When He$_\text{i}$ in TiSi$_2$ in Cmcm, orthorhombic (in equilibrium with helium at 1 bar, assuming no compound precipitates) is calculated with r²SCAN (remark: not checked against measurements), the log₁₀ c$_{eq}$ (dissolved He atoms per host atom, T = 100 °C) is -63.3, the log₁₀ c$_{eq}$ (dissolved He atoms per host atom, T = 400 °C) is -38.3 and the log₁₀ c$_{eq}$ (dissolved He atoms per host atom, T = 800 °C) is -26.6.